Simulation summary

Calculations on TiNbVO₆ (space group Cm, No. 8) with r2SCAN meta-GGA (remark: the magnetic order is undecided) yield a largest local moment of 1.45 μB, a volume magnetization μ0M of 0.24 T and an energy change from FM to the most stable non-FM ordering of -1 meV per magnetic atom.

With r2SCAN meta-GGA, we obtain for YScSe2 (space group Fd-3m) a compression modulus of 86 GPa.

Calculations on a (112̄0) slab of osmium monoboride (space group P6̄m2, No. 187) with r2SCAN meta-GGA yield a vacuum work function of 4.8 eV.

Calculations on Sc₂TlC (space group R3̄m, No. 166) with r2SCAN meta-GGA yield a compression modulus of 89 GPa.

With r2SCAN+D4, we obtain for GeBr2Cl2 (space group F-43m) a heat of formation of -0.9 eV per atom.

Calculations on palladium dioxide (space group Pa3̄, No. 205) with r2SCAN+rVV10 yield a net magnetic moment μ of 0.0 μB per atom.

With r2SCAN meta-GGA, we obtain for Hf₄ZrAl₃C₇ (space group P6₃/mmc, No. 194) a net magnetic moment μ of 0.0 μB per atom.

With r2SCAN+U, we obtain for Zn₃NiO₄ (space group Cmc2₁, No. 36) a heat of formation of -1.5 eV per atom.

With r2SCAN meta-GGA, we obtain for Ta₇Fe₁₇Al₈ (space group Fm3̄m, No. 225) a heat of formation of -0.2 eV per atom.

With BSE on r2SCAN, we obtain for (SF3)(BF4) (space group Pnma) (element: S) a Bethe-Salpeter exciton binding energy Eb of the first S 1s absorption peak of 7.6 eV and a S K-edge XLD of 2.02 Mb.

With r2SCAN meta-GGA, we obtain for Fe2Si3 (space group Pbcn) (no spin) a theoretical smallest valence-to-conduction band separation at the same k-point of 0.63 eV.

Calculations on caesium tantalate (space group R3̄, No. 148) with r2SCAN, from the elastic constants yield a polycrystalline P-wave velocity VP of 3.80 km/s, a transverse elastic wave velocity vt of the polycrystalline material of 2.15 km/s and a ΘD (elastic) of 251 K.

With r2SCAN+U, we obtain for NaCr(SeO₃)₂ (space group P3, No. 143) a compression modulus of 42 GPa.

With r2SCAN meta-GGA, we obtain for Ta2VMoC4 (space group P63/mmc) a shear modulus of 211 GPa and a tensile modulus of 518 GPa.

With Slack's formula on r2SCAN's elastic constants, we obtain for Cs₂SmReN₄ (space group Pmn2₁, No. 31) a κL (Slack, 300 K) of 0.7 W/m-K.

With r2SCAN meta-GGA, we obtain for a (100) slab of AlGe₂Si₂As (space group Imm2, No. 44) a surface energy γ of 1.2 J/m2.